Compound & Space group & System & Method & Result \\
\hline
Ni$_3$GeSi$_2$ & Pmm2, No. 25 & +6.75% shear strain between [001] and [100] & r2SCAN meta-GGA & density of states within about 0.4 eV of the Fermi energy 0.288 states/eV per atom; energy difference ΔE with respect to the unstrained lattice 19.46 meV atom⁻¹; tangential stress 7.625 GPa \\
triclinic C₁₂H₁₆Cl₂AgN₄O₈ & P1̄ & - & HSE06+D3(BJ) & density of states within about 0.4 eV of the Fermi energy 0.066 states/eV per atom \\
AgAu7CuSn2 & Cm & -2.25% uniaxial strain along [100] & DFT (PBEsol) & density of states within about 0.4 eV of the Fermi energy 0.314 states/eV per atom; energy difference ΔE with respect to the unstrained lattice 1.149 meV atom⁻¹; stress along the uniaxial loading direction (positive for tension) -0.915 GPa \\
Nb2Co2GeSi & Pmc21 & - & DFT (PBEsol) & density of states within about 0.4 eV of the Fermi energy 0.574 states/eV per atom \\
Ca4Ir4Ga2SiGe & I4mm & - & r2SCAN+SOC & density of states within about 0.4 eV of the Fermi energy 0.403 states/eV per atom \\
MoN & Pnma, No. 62 & - & WC & density of states within about 0.4 eV of the Fermi energy 0.412 states/eV per atom \\
Cu9AuSn2 & P4/mmm & - & BLYP & density of states within about 0.4 eV of the Fermi energy 0.289 states/eV per atom \\
Zr10CrW & P-1 & +0.8% biaxial strain in the (001) plane & HISS & density of states within about 0.4 eV of the Fermi energy 0.919 states/eV per atom \\